- transition state 2 along the aqueous OH⁻ + N(CH3)4⁺ pathway cleaving Si-N in Si(NH2)F2-N(SiH3)2, a cluster representing silicon nitride, 3 further explicit waters, etchant at 1 mol/L, its parts already together, associative path; at this point: Si-O forms and 2 H transfers: B3LYP-D4/C-PCM interatomic distance r(Si-N) for the bond to the departing group 1.778 angstrom, imaginary frequency (absolute value) 77 cm⁻¹, Si-O distance (forming bond) 2.895 angstrom, angle between the incoming and leaving groups at the reaction center 82 deg
- first transition state in the aqueous cleavage of the Si-N bond of Si(NHSiH3)2(NH2)-NHSiH3 (a cluster model of silicon nitride) by HO2⁻ (keeping its O-O bond), 3 further explicit waters, etchant at 1 mol/L, associative path; at this point: Si-O forms: B3LYP-D4/C-PCM interatomic distance r(Si-N) for the bond to the departing group 1.721 angstrom, imaginary frequency (absolute value) 112 cm⁻¹, Si-O distance (forming bond) 2.465 angstrom, angle between the incoming and leaving groups at the reaction center 76 deg
- TS3 for Si–N cleavage in SiF3-NHSiH3 (Si3N4 cluster model) by H3PO4 in water, 1 further explicit water, etchant at 1 mol/L, associative path; at this point: Si-O forms: B3LYP-D4/C-PCM interatomic distance r(Si-N) for the bond to the departing group 1.927 angstrom, imaginary frequency (absolute value) 56 cm⁻¹, Si-O distance (forming bond) 2.941 angstrom, angle between the incoming and leaving groups at the reaction center 82 deg
- the product complex of the gas-phase silylation Mo(N(CH3)2)4 + Si2H6 → Mo(N(CH3)2)3(SiH3) + SiH3N(CH3)2, singlet: ωB97X-V silicon–nitrogen distance for the bond that the reaction forms 1.87 angstrom, Si-N Mayer bond order (bond formed by the reaction) 0.76
- first intermediate in the aqueous cleavage of the Si-N bond of Si(NH2)(OH)2-NH2 (a cluster model of silicon nitride) by HF with HCl, 3 further explicit waters, etchant at 1 mol/L, its parts already together, associative path; at this point: adduct: B3LYP-D4/C-PCM interatomic distance r(Si-N) for the bond to the departing group 1.966 angstrom, silicon–fluorine distance in the new bond 1.706 angstrom, new bond–leaving group bond angle 177 deg
- second transition state in the aqueous cleavage of the Si-N bond of Si(OSi(OH)3)(OH)2-NHSiH3 (a cluster model of nitride with silica on it) by HF2⁻ with NH4⁺, 3 further explicit waters, etchant at 1 mol/L, its parts already together, associative path; at this point: Si-N breaks: B3LYP-D4/C-PCM interatomic distance r(Si-N) for the bond to the departing group 2.436 angstrom, imaginary frequency (absolute value) 178 cm⁻¹